DFT results

Calculations on the interface of ZnO with CdZnO (Cd content 18.75%) on ZnO(10−10) with HSE06 with spin–orbit coupling (remark: this method failed a lab check: barrier for holes) yield a hole barrier from the first layer into the second of -0.0906 eV.
Calculations on the interface of PbSn<sub>0.75</sub>Ti<sub>0.25</sub>O<sub>3</sub> with BaHf<sub>0.5</sub>Ti<sub>0.5</sub>O<sub>3</sub> on BaHf<sub>0.5</sub>Ti<sub>0.5</sub>O<sub>3</sub>(001) with a dielectric-dependent hybrid with spin–orbit coupling yield a hole barrier from the first layer into the second of 0.673 eV, a theoretical first layer's gap of 3.42 eV and a theoretical second layer's gap of 4.22 eV.